Calculated properties

At the HSE06 level, LaCoIrGe2 (No. 119) shows a bulk modulus of 135 GPa.